- TiNb2Mo5 [Cm], -1.6% biaxial strain in the (001) plane: MACE-MPA-0 (machine-learned potential) strain energy 10.21 meV per atom, half-trace of the in-plane stress tensor (compression negative) -6.383 GPa
- cubic strontium titanium trioxide [Pm-3m, cubic], -2% biaxial strain parallel to (001): r2SCAN strain energy 13.26 meV per atom, half-trace of the in-plane stress tensor (compression negative) -8.900 GPa
- K2TaNbO6 [P4mm], -1.5% uniaxial strain along [100]: PBE strain energy 3.027 meV per atom, stress along the uniaxial loading direction (positive for tension) -4.721 GPa
- 4H-germanium [P63/mmc, hexagonal], +1.5% biaxial strain parallel to (10-10): Tersoff (force field) strain energy 5.414 meV per atom, half-trace of the in-plane stress tensor (compression negative) 2.489 GPa